Simulation summary

Task: estimate the ωB97X-D3(BJ) result for gaseous MoCl(NCMe)2⁻ (singlet, anion of: bis(acetonitrile)chloromolybdenum).
Answer: Mo–Cl distance 2.361 Å, r(Mo-N) (center to ligand) 1.977 Å, chlorine–molybdenum–nitrogen angle 113 degrees and angle subtended at Mo by two N atoms 129 degrees

Q: What does ωB97X-D3(BJ) give for the pre-reaction complex of the gas-phase protolysis MoCl₂F₂ + HF → MoClF₃ + HCl (triplet electronic state)?
A: The scissile Mo–Cl bond distance is 2.27 Å, the Mayer bond index of the Mo-Cl bond that the reaction cleaves is 1.01, the scissile H–F bond distance is 0.94 Å, the Mayer bond index of the H-F bond that the reaction cleaves is 0.91, the molybdenum–fluorine distance for the bond that the reaction forms is 2.38 Å and the Mo-F Mayer bond order (bond formed by the reaction) is 0.19.

Q: What does ωB97X-D3(BJ) give for the gas-phase protolysis MoO2Cl2 + PH3 → MoO2(PH2)Cl + HCl?
A: The first reactant's reacting Mo–Cl bond length is 2.24 Å, the Mayer bond order of the first reactant's reacting molybdenum–chlorine bond is 1.00, the Hirshfeld stockholder charge of the first reactant's molybdenum atom is 0.89 e, the length of the reacting H–P bond in the second reactant is 1.42 Å and the Mayer bond order (MBO) of the reactive H–P bond in the second reactant is 0.98.

Q: What does ωB97X-D3(BJ) give for the gas-phase abstraction Mo((CH3)3CN)2Cl2 + SiCl3 → Mo((CH3)3CN)2Cl + SiCl4?
A: The first reactant's reacting Mo–Cl bond length is 2.29 Å, the Mayer bond order of the first reactant's reacting molybdenum–chlorine bond is 0.93 and the Hirshfeld stockholder charge of the first reactant's molybdenum atom is 0.70 e.